First-principles data

amorphous InGaZnO4 (cooled at 3 K/ps), Ga atom (bonded to 4 O at 1.83 to 1.89 Å), defect-free, quenched sample 5 | LAK on r2SCAN geometries (remark: such values missed their lab check; a learned potential made the glass) | ⁷¹Ga C_Q: -15.8 MHz